crystal & system & method & remark & result \\
\hline
the reaction Rh(CH2CHCH2)(CO)2* → Rh(CH2CHCH2)(CO)* + CO* on Rh(211) precovered with 1.9 CH2CHCH2 per nm² & 1.07 nm² cell & harmonic transition-state theory on RPBE//rev-vdW-DF2 & the layer rearranges into a higher form than its reference, and a lower one may exist; may be too fast, as any rise to the separated fragments isn't counted & log10 of the forward rate constant in s⁻¹ at 200 °C 11.0; log10 of the forward rate constant in s⁻¹ at 300 °C 11.4; log10 of the forward rate constant in s⁻¹ at 400 °C 11.7; log10 of the unblocked reaction probability per gas-surface encounter at 300 °C (no blocking by the layer) -0.1 \\
the reaction SiH2I2* → SiHI2* + H* on Co/Si-terminated CoSi(100) precovered with 13.7 Si per nm² & 1.17 nm² cell & harmonic transition-state theory on RPBE//rev-vdW-DF2 & the reactant is unbound in this method, so this means little & log10 of the forward rate constant in s⁻¹ at 200 °C 8.6; log10 of the forward rate constant in s⁻¹ at 300 °C 9.3; log10 of the forward rate constant in s⁻¹ at 400 °C 9.8 \\
reaction Hf(cyclo[CCHCHCHCH])CpCl* → Hf(cyclo[CCHCHCHCH])Cl* + (Cp)* on Hf/N-terminated HfN(100) & - & harmonic transition-state theory on r²SCAN+rVV10//rev-vdW-DF2 & the same calculation in rev-vdW-DF2 missed its lab check on barriers & log10 of the forward rate constant in s⁻¹ at 200 °C 0.9; log10 of the forward rate constant in s⁻¹ at 300 °C 2.9; log10 of the forward rate constant in s⁻¹ at 400 °C 4.4; log10 of the reverse rate constant in s⁻¹ at 300 °C, per site at unit coverages 3.4 \\
dissociation of surface-bound cyclo[CCHCHCHCH] into cyclo[CCCHCHCH]* and H* on Ni$_2$Al$_3$(10$\bar{1}$1) terminated by Al & - & harmonic transition-state theory on r²SCAN+rVV10//rev-vdW-DF2 & the same calculation in rev-vdW-DF2 missed its lab check on barriers; the barrier may be far too high, as the path may not begin at the reactant's lowest pose & log10 of the forward rate constant in s⁻¹ at 200 °C 0.6; log10 of the forward rate constant in s⁻¹ at 300 °C 2.8; log10 of the forward rate constant in s⁻¹ at 400 °C 4.4; log10 of the reverse rate constant in s⁻¹ at 300 °C, per site at unit coverages -2.8 \\
reaction SiH3N(CH3)2* → N(CH3)2* + SiH3* on Si-terminated tetragonal MoSi2(112) precovered with 4.0 N(CH3)2 per nm² & 1.24 nm² surface supercell & harmonic transition-state theory on r²SCAN+rVV10//rev-vdW-DF2 & the same calculation in rev-vdW-DF2 missed its lab check on clean surfaces' barriers; the surface itself rearranges; DFT didn't follow the whole path; may be too fast, as any rise to the separated fragments isn't counted & log10 of the forward rate constant in s⁻¹ at 200 °C -6.2; log10 of the forward rate constant in s⁻¹ at 300 °C -3.4; log10 of the forward rate constant in s⁻¹ at 400 °C -1.4; log10 of the unblocked reaction probability per gas-surface encounter at 300 °C (no blocking by the layer) -16.6 \\
elementary step HCOOH* → HCOO* + H* on CO-covered Ru(10$\bar{1}$5) with 8.9 preadsorbed CO per nm² & 1.35 nm² surface supercell & harmonic transition-state theory on RPBE//rev-vdW-DF2 & the layer rearranges into a higher form than its reference, and a lower one may exist; the search may have missed a lower arrangement of the layer; the reactant is unbound in this method, so this means little & log10 of the forward rate constant in s⁻¹ at 200 °C 6.7; log10 of the forward rate constant in s⁻¹ at 300 °C 7.7; log10 of the forward rate constant in s⁻¹ at 400 °C 8.5 \\
formation of HCO* and H* from HCHO* on the Ir(111) slab with EtCp preadsorbed at a surface density of 1.9 nm⁻² & 1.61 nm² surface supercell & harmonic transition-state theory on r²SCAN+rVV10//rev-vdW-DF2 & the same calculation in rev-vdW-DF2 missed its lab check on clean surfaces' barriers; the saddle is mainly another motion than the bond's breaking & log10 of the forward rate constant in s⁻¹ at 200 °C 12.2; log10 of the forward rate constant in s⁻¹ at 300 °C 12.3; log10 of the forward rate constant in s⁻¹ at 400 °C 12.4; log10 of the reverse rate constant in s⁻¹ at 300 °C, per site at unit coverages 6.8 \\
surface reaction SiH$_2$I$_2$* → SiHI$_2$* + H* on silicon-terminated TaSi$_2$(10$\bar{1}$2) precovered with 3.9 N(CH$_3$)$_2$/nm² & 1.53 nm² surface supercell & harmonic transition-state theory on RPBE//rev-vdW-DF2 & an adsorbed state may be short-lived; it may split as it lands; the layer rearranges into a higher form than its reference, and a lower one may exist; the barrier may be far too high, as the top wasn't joined to the reactant; no saddle, as the path falls straight to the products; the reactant is unbound in this method, so this means little & log10 of the forward rate constant in s⁻¹ at 200 °C -5.0; log10 of the forward rate constant in s⁻¹ at 300 °C -2.0; log10 of the forward rate constant in s⁻¹ at 400 °C 0.1 \\
CH$_3$CH(CH$_3$)OH(ads) → CH$_3$CH(CH$_2$)OH(ads) + H(ads) on Mo(110) at a Cl precoverage of 8.0 nm⁻² & 1.12 nm² surface supercell & harmonic transition-state theory on rev-vdW-DF2 & this method missed its lab check on clean surfaces' barriers; the layer rearranges into a higher form than its reference, and a lower one may exist; the barrier may be too high, as the path starts above the reactants' lowest state; may be too fast, as any rise to the separated fragments isn't counted & log10 of the forward rate constant in s⁻¹ at 200 °C -3.0; log10 of the forward rate constant in s⁻¹ at 300 °C -0.3; log10 of the forward rate constant in s⁻¹ at 400 °C 1.6 \\
the reaction cyclo[CH(SiCl2)CHCHCHCH]* → (Cp)* + SiCl2* on Si-terminated Mo5Si3(110) & - & harmonic transition-state theory on rev-vdW-DF2 & this method missed its lab check on barriers & log10 of the forward rate constant in s⁻¹ at 200 °C 3.8; log10 of the forward rate constant in s⁻¹ at 300 °C 5.5; log10 of the forward rate constant in s⁻¹ at 400 °C 6.7; log10 of the reverse rate constant in s⁻¹ at 300 °C, per site at unit coverages 7.3 \\
dissociation of adsorbed Al(CH$_3$)$_3$ into adsorbed Al(CH$_3$)$_2$ and CH$_3$ on the Al/Rh-terminated RhAl(110) surface already bearing 7.9 CH$_3$ per nm² & 1.01 nm² surface supercell & harmonic transition-state theory on r²SCAN+rVV10//rev-vdW-DF2 & the same calculation in rev-vdW-DF2 missed its lab check on clean surfaces' barriers; an adsorbed state may be short-lived; the barrier may be too high, as the path starts above the reactants' lowest state & log10 of the forward rate constant in s⁻¹ at 200 °C -2.3; log10 of the forward rate constant in s⁻¹ at 300 °C -0.2; log10 of the forward rate constant in s⁻¹ at 400 °C 1.2 \\
the reaction CH3C(CH)OH* → CH3C(CH)O* + H* on Al-terminated NiAl(100) & - & harmonic transition-state theory on optB88-vdW//rev-vdW-DF2 & the same calculation in rev-vdW-DF2 missed its lab check on barriers & log10 of the forward rate constant in s⁻¹ at 200 °C 11.8; log10 of the forward rate constant in s⁻¹ at 300 °C 11.9; log10 of the forward rate constant in s⁻¹ at 400 °C 12.0; log10 of the reverse rate constant in s⁻¹ at 300 °C, per site at unit coverages -3.9 \\
the reaction CH2N* → HCN* + H* on Sc/Si-terminated ScSi(010) (axes c < a < b) & - & harmonic transition-state theory on RPBE//rev-vdW-DF2 & - & log10 of the forward rate constant in s⁻¹ at 200 °C 4.9; log10 of the forward rate constant in s⁻¹ at 300 °C 6.3; log10 of the forward rate constant in s⁻¹ at 400 °C 7.2; log10 of the reverse rate constant in s⁻¹ at 300 °C, per site at unit coverages 6.8 \\
surface reaction CH$_3$N(CH$_2$)CH$_2$_ads → CH$_3$N(CH)CH$_2$_ads + H_ads on single-crystal Pt(111) & - & harmonic transition-state theory on RPBE//rev-vdW-DF2 & - & log10 of the forward rate constant in s⁻¹ at 200 °C 9.2; log10 of the forward rate constant in s⁻¹ at 300 °C 10.1; log10 of the forward rate constant in s⁻¹ at 400 °C 10.8; log10 of the reverse rate constant in s⁻¹ at 300 °C, per site at unit coverages 5.0 \\
reaction Cu(hfac)(cod)* + H* → Cu(cod)* + Hhfac* on Al-terminated θ-CuAl2(001) precovered with 13.7 H per nm² & 1.83 nm² cell, Hhfac: hexafluoroacetylacetone (enol), cod: 1,5-cyclooctadiene, hfac: hexafluoroacetylacetonate & harmonic transition-state theory on rev-vdW-DF2 & this method missed its lab check on clean surfaces' barriers; the surface itself rearranges; the layer rearranges into a higher form than its reference, and a lower one may exist; an adsorbed state may be short-lived; it may split as it lands; may include a further rebuilding of the surface; only an estimate, as no saddle converged; may be too fast, as any rise to the separated fragments isn't counted & log10(k$_f$/s⁻¹) at 200 °C, per site at unit coverages -8.2; log10(k$_f$/s⁻¹) at 300 °C, per site at unit coverages -4.4; log10(k$_f$/s⁻¹) at 400 °C, per site at unit coverages -1.8 \\
dissociation of adsorbed SiBr$_2$N(CH$_3$)$_2$ into adsorbed SiBrN(CH$_3$)$_2$ and Br on Si/Ti-terminated C54 TiSi$_2$(131) (a < b < c setting) & - & harmonic transition-state theory on r²SCAN+rVV10//rev-vdW-DF2 & the same calculation in rev-vdW-DF2 missed its lab check on barriers; a bond is so stretched that an adsorbate may be little more than its pieces; the path may not begin at the reactant's pose & log10 of the forward rate constant in s⁻¹ at 200 °C 11.0; log10 of the forward rate constant in s⁻¹ at 300 °C 11.0; log10 of the forward rate constant in s⁻¹ at 400 °C 11.0 \\